DFT results

PBEsol on HSE06 geometries run on monoclinic zirconium dioxide in No. 14, oxygen vacancy neighboring a substitutional nitrogen impurity at the oxygen site, charge 0, spin 1/2, on the O site with 4 Zr at a mean 2.21 Å and the O site with 3 Zr at a mean 2.09 Å, about C1 symmetry finished: total spin-up minus spin-down population of the N atoms = 0.05 electrons, total spin-up minus spin-down population of the O atoms = 0.27 electrons, total spin-up minus spin-down population of the Zr atoms = 0.68 electrons
PBEsol on HSE06 geometries run on β-silicon nitride, interstitial silicon, charge +1, spin 1/2, about S6 symmetry finished: total spin-up minus spin-down population of the N atoms = 0.30 electrons, total spin-up minus spin-down population of the Si atoms = 0.70 electrons
r²SCAN on HSE06 geometries run on α-quartz silicon dioxide in No. 154, substitutional nitrogen impurity at the oxygen site neighboring a substitutional nitrogen impurity at the oxygen site, charge +1, spin 1/2, about C1 symmetry finished: total spin-up minus spin-down population of the N atoms = 0.90 electrons, total spin-up minus spin-down population of the O atoms = 0.08 electrons, total spin-up minus spin-down population of the Si atoms = 0.02 electrons
HSE run on wurtzite zinc(II) oxide in No. 186, zinc vacancy neighboring a substitutional nitrogen impurity at the oxygen site, charge -2, spin 1/2, about Cs symmetry finished: total spin-up minus spin-down population of the N atoms = 0.90 electrons, total spin-up minus spin-down population of the O atoms = 0.06 electrons, total spin-up minus spin-down population of the Zn atoms = 0.04 electrons
PBEsol on HSE06 geometries run on sinoite (disilicon dinitride oxide), silicon vacancy neighboring a nitrogen vacancy, charge 0, spin 1/2, about C1 symmetry finished: total spin-up minus spin-down population of the N atoms = 0.85 electrons, total spin-up minus spin-down population of the O atoms = 0.13 electrons, total spin-up minus spin-down population of the Si atoms = 0.01 electrons
PBEsol on HSE06 geometries run on tetragonal rutile stannic oxide, substitutional nitrogen impurity at the oxygen site, charge 0, spin 1/2, about C2v symmetry finished: total spin-up minus spin-down population of the N atoms = 0.86 electrons, total spin-up minus spin-down population of the O atoms = 0.16 electrons, total spin-up minus spin-down population of the Sn atoms = -0.01 electrons
r²SCAN on HSE06 geometries run on cubic Y2O3 in Ia-3, N on O's site, charge +3, spin 1, about C1 symmetry (remark: this charge is never the stable one) finished: total spin-up minus spin-down population of the N atoms = 1.27 electrons, total spin-up minus spin-down population of the O atoms = 0.68 electrons, total spin-up minus spin-down population of the Y atoms = 0.06 electrons
r²SCAN on HSE06 geometries run on diamond cubic Si in Fd-3m, N on Si's site, charge 0, spin 1/2, about C3v symmetry finished: total spin-up minus spin-down population of the N atoms = 0.07 electrons, total spin-up minus spin-down population of the Si atoms = 0.93 electrons